| Compound | Case | Method | Remark | Core-level Ga 2p binding-energy shift (relative to its element's mean in the defect-free film) [eV] |
|---|---|---|---|---|
| amorphous InGaZnO4 (cooled at 3 K/ps) | Ga atom (neighbours O at 1.89, 1.90, 2.00 and 2.13 Å; H at 1.64 Å; nearest metal Zn at 2.87 Å; 1.64 Å from the defect) at interstitial H (charge -1; as H on metal; nearest metals Ga at 1.6 Å, Zn at 1.8 Å, Zn at 2.5 Å, Ga at 2.6 Å and Zn at 2.7 Å) | r2SCAN ΔSCF | not checked against measurements; a learned potential made the glass; usually not the lowest form at this charge; without the cell's charged background, about 0.2 eV higher per unit of positive charge | -0.18 |